ωB97M-V//ωB97X-D3(BJ) gives gaseous AlFI (name: fluoroiodoaluminium) (remark: not checked against measurements) a VIE of 8.49 eV, a vertical electron affinity of 1.95 eV, an AEA of 2.52 eV and a vertical detachment energy of the anion of 2.89 eV.

r²SCAN gives an O atom (bonded to 1 In and 2 Ga; 2.91 Å from the defect) at an O vacancy (charge 0; the missing O was bonded to 2 In and 1 Ga; nearest metals Ga at 1.5 Å, In at 1.8 Å, In at 2.5 Å, Ga at 3.4 Å and Zn at 3.5 Å) in amorphous InGaZnO_x (In/Ga/Zn molar ratio 3/1/2) (remark: not checked against measurements; a learned potential made the glass; with the core hole its sign may differ) an O 1s binding energy shift in the initial-state approximation, relative to the O mean in the pristine film of 0.31 eV and an initial-state oxygen 1s core-electron binding energy minus that of the same atom without the defect of -0.14 eV.

r2SCAN + T-matrix and Boltzmann transport gives Zn on Ga's site in zinc-blende GaAs (space group F-43m) (charge -1, no free-carrier scattering, 1e20 defects/cm³) (remark: this method missed its lab check on dopants that give free carriers; the defect's scattering is probably a little low; the change in the bonds probably reaches beyond the atoms calculated) a mode-averaged phonon-defect scattering rate at 0.5 THz with only the interatomic force constants (IFCs) perturbed of 0.0030 ns⁻¹, a mode-averaged phonon-defect scattering rate at 1 THz with only the interatomic force constants (IFCs) perturbed of 0.058 ns⁻¹, a mode-averaged phonon-defect scattering rate at 1.5 THz with only the interatomic force constants (IFCs) perturbed of 0.57 ns⁻¹, a mode-averaged phonon-defect scattering rate at 2 THz with only the interatomic force constants (IFCs) perturbed of 5.9 ns⁻¹, a mode-averaged phonon-defect scattering rate at 3 THz with only the interatomic force constants (IFCs) perturbed of 12 ns⁻¹ and a mode-averaged phonon-defect scattering rate at 4 THz with only the interatomic force constants (IFCs) perturbed of 0.57 ns⁻¹.

LAK on r2SCAN geometries predicts that the nearest metal to an H on metal at an O vacancy holding one H (charge +1) in amorphous InGaZnO_x (In/Ga/Zn molar ratio 5/1/6) (remark: such values missed their lab check; a learned potential made the glass; some sites include a lasting rearrangement of the glass) has a zinc-67 quadrupolar coupling magnitude C_Q averaged across 4 sites where the atom is zinc of 17.2 MHz, a min abs(C_Q) of ⁶⁷Zn over 4 sites where the atom is Zn of 12.8 MHz, a maximum absolute nuclear quadrupole coupling constant C_Q of zinc-67 among 4 sites where that atom is zinc of 20.6 MHz and a spread (1 s.d.) in the absolute value of the nuclear quadrupole coupling constant C_Q of ⁶⁷Zn among 4 sites where the atom is zinc of 3.2 MHz.

LAK + Boltzmann transport with a constant mean free path gives HfAs2 (space group Pnma) (r2SCAN structure, axes b < a < c) (remark: the same calculation in r2SCAN missed its lab check; a component's sign depends on the scattering that is assumed; so anisotropic that a polycrystal's value can lie far from the mean) an ordinary Hall effect (OHE) coefficient in a weak a-axis magnetic field at 295 K (negative for electrons) of 49.4 ×10⁻¹⁰ m³/C, a weak-field ordinary Hall coefficient at 295 K with the magnetic field along the b axis of -48.4 ×10⁻¹⁰ m³/C, a 295 K low-field ordinary Hall coefficient (B along c, electrons negative, holes positive) of 5.59 ×10⁻¹⁰ m³/C and an orientationally averaged weak-field ordinary Hall coefficient at 295 K of 2.18 ×10⁻¹⁰ m³/C.

RPBE//rev-vdW-DF2 predicts that adsorbed CH₃CH₂C on ε-TaN(10-11) (N termination) (remark: the same calculation in rev-vdW-DF2 missed its lab check) has a formation energy referenced to gas-phase CH₄ and H₂ of 2.29 eV.

scalar-relativistic r2SCAN gives a free pair of neutral xenon and cesium atoms (lowest-energy state found, μ > 0 for Cs(δ+) polarity) an electric dipole moment μ(r = 1.4 Å) of 0.05 D, an electric dipole moment μ(r = 1.5 Å) of 0.11 D, an electric dipole moment μ(r = 1.6 Å) of -0.31 D, an electric dipole moment μ(r = 1.8 Å) of 0.35 D, an electric dipole moment μ(r = 2 Å) of 0.79 D and an electric dipole moment μ(r = 2.2 Å) of 0.86 D.

LDA predicts that Al,F-codoped polar orthorhombic Hf₀.₅Zr₀.₅O₂ (Pca2₁) with Al on 3.12% of cation sites and F on 1.56% of anion sites (fully relaxed at zero stress, one Zr₁₆Hf₁₅AlO₆₃F special quasirandom structure, uniform switching path that exchanges the polar and spacer layers) (remark: the same calculation in r2SCAN+rVV10 missed its lab check; another path to the same state is lower; real films switch at far lower fields) has a theoretical intrinsic coercivity from the steepest slope of the polarization-reversal path, forward of 20.4 MV/cm and an intrinsic coercive field from the maximum slope of the switching path, backward of 17.6 MV/cm.

transition-state theory on rev-vdW-DF2//r2SCAN+rVV10 gives the reaction Ru(C6H6)(chd·H)* + H2 → Ru(chd·H)(H2)* + C6H6 (with further changes of bonds) on methylated amorphous SiO2 (a model of SiOCH), with 2.8 Si-CH3 and 1.4 OH per nm², carrying the product of O-H* + Ru(C6H6)(chd) → O-Ru(C6H6)(chd·H)* (surface cell area 1.45 nm², p = 10 Pa) (remark: not checked against measurements; a lower path may exist; one patch of a glass that a learned potential made; other bonds change too; the slab may have a lower form) a log10 of the back-reaction rate constant in s⁻¹ at 250 °C of 8.3.

transition-state theory with Eckart tunneling on ωB97M-V//ωB97X-D3(BJ) gives the vapor-phase conversion of Ta(CH₃)₃Cl₂ and SiH₃ into Ta(CH₃)₃Cl and SiH₃Cl by an abstraction mechanism (remark: not checked against measurements; part of the path wasn't followed, so the barrier may be higher; overstated, as the saddle lies below the reactants; strong spin-orbit coupling is left out) a base-10 logarithm of the high-pressure-limit probability of reaction per collision at 100 °C of -0.6, a base-10 logarithm of the high-pressure-limit probability of reaction per collision at 200 °C of -1.2, a base-10 logarithm of the high-pressure-limit probability of reaction per collision at 300 °C of -1.7 and a base-10 logarithm of the high-pressure-limit probability of reaction per collision at 400 °C of -2.0.

ωB97M-V/SMD//B3LYP-D4 predicts that the second intermediate in the aqueous cleavage of the Si-N bond of Si(NH2)2(OH)-NHSiH3 (a cluster model of silicon nitride) by acid hydrolysis with H3O⁺ (3 further explicit waters, etchant at 1 mol/L, associative path; at this point: adduct) has a bond order (Wiberg) of the Si–N linkage to the departing fragment of 0.73, an IAO partial charge of the central Si of 1.79 e and a net atomic charge of the leaving N from IAO population analysis of -1.18 e.

r2SCAN+rVV10 gives substitutional vanadium at the Hf site in free-standing monolayer 1T-HfSe₂ (remark: depends on the cell's size; a lower bound, as the guest's own compounds aren't counted; not checked against measurements) a formation energy of the neutral defect under Hf-rich conditions, with μ_V referenced to bcc V of 2.59 eV and a formation energy of the neutral defect under Se-rich conditions, with μ_V referenced to bcc V of -1.82 eV.

HSE06 on r2SCAN geometries predicts that an O atom (bonded to 4 In; 2.73 Å from the defect) at an O vacancy holding two H (charge 0; as two H on metals; the missing O was bonded to 4 In; nearest metals In at 2.0 Å, In at 2.1 Å, In at 2.9 Å, In at 3.2 Å and In at 3.6 Å) in amorphous In2O3 (remark: such values missed their lab check; a learned potential made the glass; the structure isn't a minimum in HSE06) has a ¹⁷O quadrupolar coupling constant C_Q of -2.26 MHz.

HSE06 on r2SCAN+rVV10 geometries gives tetragonal P42/nmc HfO₂ with Y and Ta substituting 3.12% and 3.12% of the cations, respectively (zero stress, one Hf₃₀YTaO₆₄ special quasirandom structure (SQS)) (remark: the same calculation in r2SCAN+rVV10 missed its lab check) a relative energy (polar Pca2_1 phase = 0) of 68.1 meV per formula unit.

HSE06 on r2SCAN geometries gives an In atom (bonded to 5 O; to 6 O without the defect; 3.25 Å from the defect) at an O vacancy holding one H (charge -1; as H on metal; the missing O was bonded to 3 In; nearest metals In at 2.0 Å, In at 2.0 Å, In at 2.2 Å, In at 3.3 Å and In at 3.8 Å) in amorphous In-Zn mixed oxide with a molar In-to-Zn ratio of 2:1 (remark: such values missed their lab check, which had only other elements; a learned potential made the glass; the structure isn't a minimum in HSE06; it may ionize in a larger cell; metals trap two of the electrons, and in HSE06 such forms are almost never as stable as charge +1; includes a lasting rearrangement of the glass) a ¹¹⁵In nuclear quadrupole coupling constant (C_Q) of -308 MHz.

r2SCAN+rVV10 gives layered hexagonal (held flat) Al0.83Sc0.17N with compensating vacancies on 2.08% of the cation sites and compensating vacancies on 2.08% of the N sites (zero stress, one Al₃₉Sc₈N₄₇ special quasirandom structure (SQS)) a volume per cation of 20.64 Å³ and a c/a ratio of 1.266.